{"formula": "hexagonal Mn1 Rh1 Si1", "sg": "P-62m, #189", "xc": "r²SCAN", "density [g cm⁻³]": 7.45, "energy relative to the most stable decomposition products [meV per atom]": -81, "energy of cohesion [eV atom⁻¹]": 5.17, "DOS(EF) [per eV per atom]": 0.25}
{"formula": "monoclinic Cd1 Cr1 O7 S1", "sg": "P21, #4", "xc": "r²SCAN", "density [g cm⁻³]": 3.26, "energy of cohesion [eV atom⁻¹]": 4.30}
{"formula": "half-Heusler GdNiBi", "xc": "r²SCAN", "density [g cm⁻³]": 10.32, "energy relative to the most stable decomposition products [meV per atom]": 4, "energy of cohesion [eV atom⁻¹]": 4.37}
{"formula": "tetragonal Cs1 F4 Ni1", "sg": "P4/mmm, #123", "xc": "r2SCAN+U", "density [g cm⁻³]": 4.78, "energy relative to the most stable decomposition products [meV per atom]": 65}
{"formula": "tetragonal F2 Hg2 Sr2 Te3", "sg": "I-4m2, #119", "xc": "r²SCAN", "density [g cm⁻³]": 6.63, "energy relative to the most stable decomposition products [meV per atom]": 35, "energy of cohesion [eV atom⁻¹]": 3.37}
{"formula": "rhombohedral Cd1 Ni1 O6 Tc2", "sg": "R3, #146", "xc": "r2SCAN+U", "density [g cm⁻³]": 6.90, "energy relative to the most stable decomposition products [meV per atom]": 50}
{"formula": "hexagonal Li1 N1 Sn1", "sg": "P63mc, #186", "xc": "vdW-DF-cx", "density [g cm⁻³]": 5.15, "energy relative to the most stable decomposition products [meV per atom]": 24}
{"formula": "orthorhombic K2 Ni3 Se4", "sg": "Fddd, #70", "xc": "PBE", "density [g cm⁻³]": 4.33, "energy relative to the most stable decomposition products [meV per atom]": -51, "energy of cohesion [eV atom⁻¹]": 3.58}